Relaxed structures from a DFT study of Ni on Ga's site at the As core of the perfect 60° dislocation in GaAs (F-43m)

They can include metastable forms and reference structures, such as a clean host or a free molecule. Learned potentials proposed many of the starting structures, and made any amorphous part.

The defect in the dipole's cell (As288Ga287Ni, charge +1), relaxed in r2SCAN:
576
Lattice="18.9511 -19.7375 -0.8986 22.6495 19.7375 0.508 0 0 16.0337" pbc="T T T"
As 24.815 -0.431 -0.216
As 23.007 -3.706 0.024
Ga 18.319 -2.871 0.009
Ga 25.315 -2.868 0.026
As 16.077 -3.742 0.095
As 20.672 -16.86 0.191
Ga 23.054 -16.038 0.178
As 23.2 -13.566 0.23
As 25.609 -10.278 0.238
Ga 20.926 -9.451 0.226
As 20.868 -6.988 0.171
As 27.955 -6.912 0.218
Ga 16.257 -6.187 0.228
Ga 23.176 -6.171 0.151
As 30.336 -3.429 0.196
Ga 16.132 -16.032 0.257
As 16.279 -13.577 0.321
Ga 25.562 -12.774 0.25
Ga 18.583 -12.737 0.262
As 18.621 -10.28 0.268
Ga 27.951 -9.43 0.284
Ga 30.299 -5.985 0.28
Ga 14.065 -9.479 0.381
As 14.001 -7.054 0.384
Ga 11.648 -3.022 0.438
As 11.15 -0.658 0.403
As 11.782 -10.291 0.501
Ga 32.882 -2.735 0.493
Ga 9.457 -6.356 0.599
As 40.484 -0.434 0.633
As 7.153 -7.048 0.709
As 9.461 -3.964 0.725
As 33.515 -0.315 0.73
Ga 35.929 0.446 0.683
As 36.471 2.869 0.829
Ga 5.177 -2.85 0.858
As 5.763 -0.44 1.036
Ga 1.28 0.436 0.988
Ga 32.142 3.965 1.001
Ga 34.445 7.039 0.953
Ga 8.177 0.386 1.054
As 29.907 3.103 1.141
As 32.132 6.354 1.053
As 8.843 2.785 1.156
Ga 27.561 7.071 1.235
As 27.519 9.493 1.249
Ga 29.81 10.278 1.152
Ga 11.364 3.474 1.3
As 11.32 6.021 1.272
Ga 13.653 6.939 1.343
As 13.659 9.458 1.286
Ga 22.973 10.284 1.347
Ga 25.331 13.593 1.328
Ga 25.444 3.742 1.417
As 18.406 6.161 1.419
As 25.311 6.187 1.353
Ga 20.712 6.988 1.409
As 20.669 9.449 1.377
Ga 16.004 10.281 1.354
As 23.029 12.741 1.372
As 16.068 12.768 1.355
Ga 18.43 13.564 1.391
As 18.638 16.027 1.447
As 25.511 16.045 1.4
Ga 21.018 16.871 1.444
As 16.255 2.849 1.487
As 23.207 2.862 1.514
Ga 18.557 3.697 1.509
As 14.456 -0.52 1.614
Ga 16.687 0.406 1.702
Ga 23.611 0.422 1.745
As 21.35 -0.437 1.766
As 28.269 -0.355 1.788
As 19.505 -3.71 2.036
Ga 21.785 -2.879 1.998
As 26.597 -3.652 2.075
Ga 14.93 -2.917 2.093
Ga 28.946 -2.768 2.13
Ga 30.273 0.898 2.075
As 17.216 -16.879 2.246
Ga 19.553 -16.024 2.204
Ga 22.046 -12.737 2.234
As 22.092 -10.269 2.233
Ga 24.422 -9.455 2.231
As 17.411 -7.006 2.234
As 24.384 -6.976 2.172
Ga 19.692 -6.168 2.168
Ga 26.711 -6.132 2.198
As 19.715 -13.563 2.257
Ga 15.185 -12.728 2.34
As 29.118 -10.308 2.308
Ga 17.481 -9.455 2.278
As 31.476 -6.878 2.315
As 15.198 -10.291 2.371
Ga 12.868 -6.272 2.412
As 12.752 -3.859 2.41
Ga 10.633 -9.521 2.522
Ga 33.856 -6.116 2.455
As 34.023 -3.632 2.502
As 10.605 -7.117 2.574
Ga 36.464 -2.858 2.557
Ga 39.389 0.422 2.646
Ga 6.066 -6.211 2.739
As 36.998 -0.429 2.669
As 6.153 -3.78 2.838
Ga 8.449 -3.09 2.774
Ga 32.584 0.728 2.779
Ga 35.472 3.786 2.853
As 35.545 6.208 2.933
As 2.295 -0.415 3.018
Ga 4.67 0.443 3.028
As 33.179 3.084 2.973
As 9.048 -0.725 3.072
As 5.218 2.869 3.097
Ga 7.657 3.639 3.149
Ga 30.996 7.11 3.079
As 30.961 9.513 3.133
Ga 28.762 3.897 3.162
As 7.763 6.125 3.175
As 28.717 6.305 3.221
As 12.671 2.725 3.346
Ga 10.14 6.903 3.251
As 24.11 9.456 3.344
Ga 12.487 10.329 3.269
Ga 26.391 10.302 3.27
As 26.42 12.739 3.315
As 26.595 2.912 3.428
Ga 14.993 3.652 3.449
As 14.879 6.135 3.37
As 21.88 6.162 3.418
Ga 17.207 6.975 3.409
Ga 24.16 7.007 3.362
As 17.179 9.451 3.368
Ga 19.509 10.269 3.381
As 19.572 12.734 3.394
Ga 21.901 13.568 3.384
As 22.102 16.026 3.445
Ga 24.437 16.891 3.417
Ga 13.161 0.271 3.5
As 19.763 2.863 3.538
Ga 22.039 3.707 3.503
Ga 20.158 0.417 3.737
Ga 27.035 0.496 3.738
As 17.895 -0.437 3.751
As 24.809 -0.431 3.796
As 23.003 -3.708 4.036
Ga 18.332 -2.872 4.024
Ga 25.312 -2.868 4.035
As 16.093 -3.743 4.113
As 20.653 -16.856 4.207
Ga 23.029 -16.021 4.202
As 23.192 -13.555 4.245
Ga 20.926 -9.453 4.237
As 20.865 -6.989 4.183
As 27.956 -6.915 4.226
Ga 16.262 -6.187 4.24
Ga 23.175 -6.174 4.163
As 30.338 -3.429 4.204
Ga 16.137 -16.034 4.268
As 16.28 -13.577 4.332
Ga 25.553 -12.759 4.271
Ga 18.585 -12.739 4.272
As 18.62 -10.28 4.28
As 25.606 -10.27 4.251
Ga 27.952 -9.434 4.293
Ga 30.299 -5.986 4.289
Ga 14.068 -9.482 4.392
As 14.008 -7.059 4.399
Ga 11.639 -3.033 4.428
As 11.124 -0.662 4.385
As 11.785 -10.294 4.5
Ga 32.887 -2.735 4.501
Ga 9.465 -6.384 4.608
As 7.154 -7.062 4.715
As 9.464 -4.001 4.726
As 40.44 -0.434 4.654
As 33.526 -0.316 4.737
Ga 35.943 0.445 4.691
As 36.475 2.87 4.838
Ga 5.158 -2.859 4.859
As 5.701 -0.441 5.047
Ga 8.111 0.346 5.035
Ga 1.206 0.447 5.024
Ga 32.142 3.964 5.008
Ga 34.446 7.037 4.956
As 29.906 3.102 5.147
As 32.133 6.353 5.059
As 8.82 2.748 5.159
Ga 27.56 7.067 5.244
Ga 29.809 10.268 5.16
Ga 11.35 3.465 5.302
As 11.313 6.012 5.279
Ga 13.65 6.933 5.35
As 13.655 9.453 5.294
As 27.518 9.487 5.257
Ga 25.325 13.585 5.335
Ga 25.443 3.74 5.426
As 18.403 6.158 5.427
As 25.31 6.184 5.362
Ga 20.71 6.985 5.417
As 20.666 9.446 5.385
Ga 16.001 10.277 5.363
Ga 22.97 10.281 5.355
As 23.023 12.738 5.38
As 16.063 12.765 5.364
Ga 18.424 13.561 5.401
As 25.496 16.038 5.409
As 16.249 2.846 5.495
As 23.206 2.86 5.524
Ga 18.554 3.694 5.516
As 18.625 16.025 5.459
Ga 20.999 16.867 5.459
As 14.434 -0.525 5.617
Ga 16.67 0.402 5.705
As 21.345 -0.437 5.788
As 28.27 -0.357 5.794
Ga 23.607 0.421 5.76
Ga 21.784 -2.879 6.013
As 19.502 -3.709 6.056
As 26.598 -3.655 6.082
Ga 14.924 -2.916 6.098
Ga 28.947 -2.77 6.137
Ga 30.276 0.896 6.072
Ga 19.55 -16.023 6.227
As 22.093 -10.27 6.246
As 24.385 -6.981 6.185
Ga 19.689 -6.166 6.181
Ga 26.712 -6.136 6.206
As 17.214 -16.879 6.262
As 19.715 -13.563 6.272
Ga 22.046 -12.738 6.256
As 29.116 -10.314 6.317
Ga 17.478 -9.451 6.291
Ga 24.424 -9.461 6.251
As 17.406 -7 6.252
As 31.475 -6.881 6.324
Ga 15.183 -12.724 6.352
As 15.194 -10.286 6.388
Ga 12.865 -6.268 6.419
As 12.744 -3.853 6.412
Ga 10.639 -9.545 6.527
Ga 33.855 -6.118 6.465
As 34.022 -3.633 6.513
As 10.616 -7.149 6.574
Ga 36.462 -2.859 6.574
Ga 6.062 -6.226 6.74
As 36.994 -0.43 6.689
Ga 39.381 0.422 6.68
As 6.141 -3.794 6.832
Ga 8.437 -3.121 6.76
Ga 32.585 0.727 6.782
Ga 35.471 3.789 6.862
As 35.543 6.213 6.942
As 9.007 -0.748 7.045
As 2.262 -0.416 7.029
Ga 4.621 0.444 7.035
As 33.179 3.085 6.981
As 5.202 2.864 7.107
Ga 30.996 7.103 7.087
As 30.962 9.504 7.139
Ga 7.643 3.625 7.154
Ga 28.762 3.894 7.17
As 7.76 6.113 7.183
As 28.717 6.301 7.229
Ga 10.136 6.895 7.262
Ga 12.485 10.325 7.278
Ga 26.387 10.296 7.276
As 26.415 12.732 7.321
As 12.662 2.721 7.35
As 26.596 2.91 7.436
As 14.875 6.132 7.379
As 21.877 6.158 7.426
Ga 17.204 6.972 7.417
Ga 24.157 7.003 7.37
As 17.176 9.448 7.376
As 24.106 9.451 7.351
Ga 19.505 10.266 7.389
As 19.568 12.731 7.403
Ga 21.895 13.565 7.393
Ga 24.424 16.887 7.427
Ga 13.139 0.267 7.503
As 19.757 2.86 7.547
Ga 14.985 3.65 7.455
Ga 22.034 3.702 7.512
As 22.093 16.023 7.455
Ga 27.039 0.495 7.746
As 17.855 -0.435 7.772
As 24.816 -0.433 7.804
Ga 20.131 0.414 7.753
As 23.007 -3.707 8.044
Ga 18.314 -2.869 8.038
Ga 25.315 -2.87 8.044
As 16.066 -3.728 8.136
As 20.661 -16.859 8.226
Ga 23.042 -16.038 8.233
Ga 20.926 -9.452 8.247
As 20.867 -6.989 8.191
As 27.955 -6.919 8.234
Ga 23.176 -6.172 8.171
As 30.336 -3.432 8.212
Ga 16.133 -16.033 8.28
As 16.279 -13.578 8.34
As 23.197 -13.568 8.262
Ga 25.565 -12.795 8.3
Ga 18.583 -12.738 8.283
As 18.62 -10.28 8.288
As 25.611 -10.293 8.267
Ga 27.951 -9.44 8.303
Ga 16.249 -6.176 8.257
Ga 30.298 -5.989 8.297
Ga 14.06 -9.468 8.408
As 13.991 -7.039 8.422
Ga 11.625 -3.02 8.425
As 11.079 -0.652 8.36
As 11.781 -10.292 8.519
Ga 32.883 -2.735 8.511
Ga 9.47 -6.425 8.599
As 7.152 -7.073 8.716
As 9.475 -4.048 8.691
As 40.461 -0.434 8.678
As 33.515 -0.315 8.746
Ga 35.93 0.446 8.703
As 36.47 2.871 8.847
Ga 5.152 -2.873 8.855
As 5.658 -0.447 9.04
Ga 8.025 0.366 8.96
Ga 32.143 3.964 9.017
Ga 34.447 7.038 8.97
Ga 1.243 0.44 9.07
As 32.132 6.354 9.069
As 8.807 2.733 9.169
As 29.907 3.103 9.156
Ga 29.807 10.258 9.164
Ga 11.339 3.455 9.305
As 11.308 6.006 9.291
Ga 27.559 7.062 9.25
As 13.654 9.45 9.303
As 27.515 9.481 9.263
Ga 25.321 13.583 9.34
Ga 25.442 3.738 9.434
As 18.399 6.154 9.435
As 25.309 6.182 9.37
Ga 13.646 6.929 9.359
Ga 20.707 6.982 9.425
As 20.664 9.443 9.393
Ga 16 10.276 9.372
Ga 22.968 10.278 9.362
As 23.02 12.735 9.387
As 16.064 12.764 9.374
Ga 18.426 13.56 9.413
As 25.489 16.036 9.415
As 16.238 2.846 9.505
As 23.205 2.859 9.531
Ga 18.547 3.689 9.525
As 18.631 16.025 9.472
Ga 21.009 16.869 9.478
As 14.332 -0.505 9.681
Ga 16.61 0.396 9.731
As 21.349 -0.439 9.788
As 28.271 -0.356 9.803
Ga 23.61 0.421 9.763
Ga 21.784 -2.88 10.018
As 19.504 -3.711 10.058
As 26.6 -3.654 10.091
Ga 14.891 -2.897 10.126
Ga 28.948 -2.769 10.146
Ga 30.274 0.898 10.088
Ga 19.549 -16.022 10.238
As 24.386 -6.978 10.189
Ga 19.69 -6.167 10.187
Ga 26.713 -6.135 10.214
As 17.212 -16.879 10.27
As 19.714 -13.562 10.279
Ga 22.045 -12.737 10.264
As 22.093 -10.269 10.252
As 29.117 -10.317 10.325
Ga 17.479 -9.453 10.296
Ga 24.425 -9.457 10.253
As 17.409 -7.003 10.254
As 31.475 -6.882 10.332
Ga 15.183 -12.726 10.358
As 15.195 -10.289 10.391
Ga 12.838 -6.239 10.443
As 12.697 -3.808 10.449
Ga 10.634 -9.533 10.547
Ga 33.855 -6.118 10.473
As 34.021 -3.633 10.521
As 10.596 -7.132 10.601
Ga 36.461 -2.858 10.582
Ga 6.052 -6.249 10.741
Ga 8.425 -3.236 10.719
As 36.99 -0.429 10.696
Ga 39.377 0.423 10.688
As 6.121 -3.822 10.829
Ga 32.582 0.728 10.795
As 8.933 -0.856 10.901
Ga 35.47 3.789 10.872
As 33.178 3.085 10.991
As 35.542 6.212 10.954
As 2.339 -0.42 11.065
Ga 4.753 0.405 11.129
As 5.234 2.845 11.132
Ga 30.996 7.107 11.097
Ga 7.695 3.534 11.239
Ga 28.763 3.896 11.179
As 7.778 6.06 11.213
As 28.716 6.304 11.238
As 30.958 9.509 11.151
Ga 10.136 6.89 11.281
Ga 12.486 10.324 11.287
Ga 26.384 10.287 11.283
As 26.407 12.721 11.325
As 12.636 2.78 11.393
As 26.596 2.911 11.444
As 14.875 6.137 11.39
As 21.876 6.157 11.434
Ga 17.206 6.974 11.426
Ga 24.156 7 11.378
As 17.179 9.45 11.385
As 24.103 9.448 11.359
Ga 19.509 10.268 11.399
As 19.575 12.733 11.413
Ga 21.905 13.568 11.405
Ga 14.988 3.656 11.469
Ga 22.035 3.702 11.519
As 22.113 16.025 11.47
Ga 24.451 16.893 11.451
Ga 13.068 0.357 11.61
As 19.758 2.861 11.554
Ga 20.14 0.415 11.748
As 17.871 -0.439 11.758
As 24.815 -0.432 11.81
Ga 27.039 0.496 11.754
Ga 18.32 -2.873 12.04
As 16.077 -3.74 12.126
As 23.007 -3.707 12.05
Ga 25.315 -2.869 12.051
As 20.665 -16.86 12.229
Ga 23.048 -16.032 12.231
As 20.868 -6.989 12.197
As 27.956 -6.916 12.242
Ga 23.177 -6.172 12.177
As 30.337 -3.43 12.221
Ga 16.132 -16.032 12.287
As 16.279 -13.577 12.347
As 23.2 -13.563 12.264
Ga 25.566 -12.775 12.288
Ga 18.583 -12.737 12.289
As 18.621 -10.28 12.294
As 25.61 -10.28 12.265
Ga 20.927 -9.451 12.253
Ga 27.952 -9.435 12.309
Ga 16.253 -6.186 12.257
Ga 30.299 -5.986 12.305
As 10.857 -0.664 12.298
Ga 14.062 -9.476 12.407
As 13.996 -7.049 12.413
As 11.78 -10.291 12.529
Ga 11.537 -3.045 12.487
Ga 32.883 -2.735 12.519
Ga 9.447 -6.405 12.633
As 7.136 -7.066 12.734
As 40.461 -0.433 12.679
Ga 35.93 0.446 12.712
As 9.387 -4.016 12.756
As 33.516 -0.316 12.756
Ga 5.24 -2.795 12.861
As 36.47 2.87 12.856
As 6.098 -0.447 12.998
Ni 8.598 0.118 12.972
Ga 32.142 3.966 13.026
Ga 34.445 7.039 12.979
Ga 1.244 0.435 13.063
As 32.131 6.355 13.078
As 8.893 2.545 13.217
As 29.906 3.105 13.166
Ga 29.803 10.263 13.178
As 11.32 6.026 13.307
Ga 27.559 7.064 13.261
As 13.659 9.457 13.313
As 27.512 9.485 13.274
Ga 25.346 13.601 13.35
Ga 11.282 3.483 13.352
Ga 25.443 3.739 13.442
As 18.403 6.158 13.444
As 25.309 6.183 13.378
Ga 13.652 6.938 13.373
Ga 20.711 6.987 13.434
As 20.671 9.449 13.402
Ga 16.003 10.281 13.381
Ga 22.976 10.287 13.372
As 23.039 12.745 13.396
As 16.067 12.768 13.382
Ga 18.429 13.563 13.42
As 25.562 16.055 13.42
As 16.246 2.849 13.514
As 23.206 2.86 13.539
Ga 18.553 3.693 13.533
As 18.633 16.027 13.478
Ga 21.011 16.869 13.482
As 14.386 -0.519 13.638
Ga 16.642 0.4 13.706
As 21.35 -0.438 13.79
As 28.27 -0.355 13.811
Ga 23.611 0.421 13.77
Ga 21.785 -2.879 14.024
As 19.505 -3.711 14.063
As 26.599 -3.653 14.099
Ga 14.902 -2.922 14.106
Ga 30.273 0.899 14.094
Ga 19.55 -16.021 14.236
As 24.386 -6.977 14.196
Ga 19.691 -6.167 14.192
Ga 26.713 -6.134 14.222
Ga 28.947 -2.768 14.154
As 17.213 -16.879 14.276
As 19.715 -13.561 14.285
Ga 22.046 -12.735 14.265
As 22.093 -10.268 14.259
As 29.119 -10.302 14.335
Ga 17.48 -9.455 14.303
Ga 24.425 -9.456 14.258
As 17.41 -7.006 14.259
As 31.477 -6.877 14.341
Ga 15.183 -12.726 14.365
As 15.195 -10.29 14.395
Ga 12.852 -6.265 14.432
As 12.719 -3.844 14.432
Ga 33.857 -6.115 14.481
As 34.022 -3.631 14.529
Ga 10.632 -9.529 14.555
As 10.599 -7.126 14.612
Ga 36.462 -2.857 14.588
As 36.991 -0.429 14.703
Ga 39.378 0.423 14.689
Ga 6.07 -6.198 14.763
Ga 8.452 -3.034 14.797
Ga 32.581 0.729 14.802
As 6.164 -3.759 14.862
Ga 35.469 3.789 14.88
As 2.401 -0.422 15.013
Ga 4.854 0.408 14.972
As 33.177 3.085 14.999
As 35.542 6.211 14.961
As 9.108 -0.652 15.09
As 5.263 2.857 15.11
Ga 7.713 3.595 15.118
Ga 30.995 7.108 15.106
Ga 28.763 3.896 15.189
As 7.779 6.099 15.19
As 28.717 6.305 15.248
As 30.958 9.511 15.161
Ga 10.14 6.912 15.279
Ga 12.488 10.332 15.295
Ga 26.392 10.306 15.295
As 26.426 12.745 15.341
As 12.67 2.736 15.37
As 14.882 6.138 15.398
As 21.881 6.162 15.443
Ga 17.209 6.978 15.435
Ga 24.16 7.008 15.387
As 17.182 9.454 15.393
As 24.112 9.458 15.369
Ga 19.512 10.271 15.406
As 19.579 12.737 15.419
Ga 21.91 13.572 15.408
Ga 24.47 16.899 15.429
As 26.596 2.912 15.453
Ga 14.988 3.655 15.478
Ga 22.038 3.706 15.528
As 22.126 16.029 15.467
Ga 13.168 0.287 15.567
As 19.761 2.863 15.562
As 17.874 -0.436 15.76
Ga 20.144 0.415 15.752
Ga 27.039 0.497 15.763
